First-principles data

At the transition-state theory on r2SCAN+rVV10 level, the reaction O-H* + O-AlMe(OiPr)* → (O)2Al(OiPr)* + CH4 (later ligand exchange; following O-H* + AlMe2(OiPr) → O-AlMe(OiPr)* + CH4; the grafted Al is bonded to one O and one OH of the surface) on hydroxylated α-Al2O3(0001), with 15.3 bridging OH per nm² (1.37 nm² cell) (remark: this method missed its lab check on barriers) shows a log10 k (k in s⁻¹) at 100 °C of 1.1, a log10 k (k in s⁻¹) at 200 °C of 3.6, a log10 k (k in s⁻¹) at 300 °C of 5.2 and a log10 k (k in s⁻¹) at 400 °C of 6.4.

According to transition-state theory on ωB97M-V//r2SCAN+rVV10, the reaction O-H* + Ti(NMe2)4 → O-Ti(NMe2)3* + HNMe2 (Ti(NMe2)4 = tetrakis(dimethylamido)titanium) at a full inhibitor layer of acetic acid (bound by AcOH + OH* → C2H3O2* + H2O; 3.4 per nm²), less one molecule per cell, on a-SiO$_{2}$ (4.1 OH/nm²) (supercell area 1.45 nm², p$_{gas}$ = 10 Pa) (remark: not checked against measurements; from a constrained structure, not a true saddle; one patch of a glass that a learned potential made; the separated products may be too high; the slab has a lower form; with estimated vibrations) has a log10 of the net turnover frequency in s⁻¹ at 150 °C, neglecting competing reactions of 1.6, a log10 of the net turnover frequency in s⁻¹ at 250 °C, neglecting competing reactions of 0.3 and a log10 of the net turnover frequency in s⁻¹ at 350 °C, neglecting competing reactions of -0.6.